Calculations on a surface Hf atom (bonded to 7 O; 1.6 Å below the adsorbate-free surface's top heavy atom) beside intact adsorbed SiH2(NMe2)2 on monoclinic HfO₂(-111) hydroxylated to 2.3 bridged and 2.3 terminal OH groups/nm² (areal coverage of 0.76 per square nanometer) with HSE06 ΔSCF on r2SCAN+rVV10 geometries (remark: its lab check passed, but had no case like this; its calibration, in a metal, may not carry over; a bond of the surface opens; less sure for a transition metal in a compound) yield a core-level Hf 4f7/2 binding energy (from the vacuum level of the adsorbate-free surface, calibrated to one measured line) of 21.22 eV. With PBEsol ΔSCF on r2SCAN+rVV10 geometries, we obtain for a Hf atom (bonded to 3 N and C, and to 3 W of the surface) of intact adsorbed HfCp(NMe2)3 on clean W(110) (areal coverage of 0.88 per square nanometer) (remark: its lab check passed, but had no case like this; partly dissociated, with a bond stretched by over 18%; its calibration, in a metal, may not carry over; less sure for a transition metal in a compound) a core-level Hf 4f7/2 binding energy (from the Fermi level, calibrated to one measured line) of 14.81 eV. Calculations on a Hf atom (bonded to 4 O, and to 2 O of the surface) of intact adsorbed Hf(OtBu)4 on non-crystalline Al₂O₃ carrying 7.2 OH per nm² of surface (areal coverage of 0.45 per square nanometer) with HSE06 ΔSCF on r2SCAN+rVV10 geometries (remark: its lab check passed, but had no case like this; one small patch, and a learned potential made the glass; the surface is metastable, as it has a lower form; partly dissociated, with a bond stretched by over 18%; its calibration, in a metal, may not carry over; a bond of the surface opens; less sure for a transition metal in a compound) yield a core-level Hf 4f7/2 binding energy (from the vacuum level of the adsorbate-free surface, calibrated to one measured line) of 21.60 eV. With PBEsol ΔSCF on r2SCAN+rVV10 geometries, we obtain for a Hf atom (bonded to 4 I, and to 2 O of the surface) of intact adsorbed HfI4 on clean anatase-TiO₂(101) slab (areal coverage of 0.86 per square nanometer) (remark: its lab check passed, but had no case like this; its calibration, in a metal, may not carry over; less sure for a transition metal in a compound) a core-level Hf 4f7/2 binding energy (from the vacuum level of the adsorbate-free surface, calibrated to one measured line) of 21.68 eV. With PBEsol ΔSCF on r2SCAN+rVV10 geometries, we obtain for a Hf atom (bonded to 4 N, and to N of the surface) of intact adsorbed Hf(NEtMe)4 on clean (100)-oriented TiN surface (areal coverage of 0.56 per square nanometer) (remark: its lab check passed, but had no case like this; its calibration, in a metal, may not carry over; less sure for a transition metal in a compound) a core-level Hf 4f7/2 binding energy (from the Fermi level, calibrated to one measured line) of 15.82 eV. With r2SCAN ΔSCF on r2SCAN+rVV10 geometries, we obtain for a Hf atom (in a molecule with no bond to the surface; bonded to 4 O) of intact adsorbed Hf(OtBu)4 on (0001) surface of β-Si₃N₄ with NH₂ and NH coverages of 6.0 and 6.0 nm⁻² (areal coverage of 0.67 per square nanometer) (remark: its lab check passed, but had no case like this; its calibration, in a metal, may not carry over; less sure for a transition metal in a compound) a core-level Hf 4f7/2 binding energy (from the vacuum level of the adsorbate-free surface, calibrated to one measured line) of 20.72 eV. Calculations on a Hf atom (bonded to 4 N, and to 2 O of the surface) of intact adsorbed Hf(NMe2)4 on hydroxyl-covered monoclinic ZrO₂(-111) with a bridging OH density of 4.5 × 10¹⁴ cm⁻² (areal coverage of 0.75 per square nanometer) with HSE06 ΔSCF on r2SCAN+rVV10 geometries (remark: its lab check passed, but had no case like this; its calibration, in a metal, may not carry over; a bond of the surface opens; less sure for a transition metal in a compound) yield a core-level Hf 4f7/2 binding energy (from the vacuum level of the adsorbate-free surface, calibrated to one measured line) of 20.45 eV.